First-principles data

Calculations on a thin (001)-oriented layer of Ta4Mo (~8 Å thick ({100} of the parent cubic lattice)) with HSE06 yield an electronic density of states near the Fermi level (within about 0.2 eV) of 0.701 states/eV per atom.
With r²SCAN+rVV10, we obtain for HfNiSi (10-11) [R-3m, no. 166] (slab thickness = 10.5 Å) a γ_surf of 2.32 J m⁻².
With TASK, we obtain for K2NaSbCl6 [R3, no. 146] a calculated largest spacing between adjacent energy levels near the Fermi level of 4.485 eV and a calculated HOMO-LUMO gap of 4.485 eV.
Calculations on an isolated sheet of Zr2NbSe6 with HSEsol (remark: doubtful) yield an electronic density of states near the Fermi level (within about 0.4 eV) of 0.343 states/eV per atom.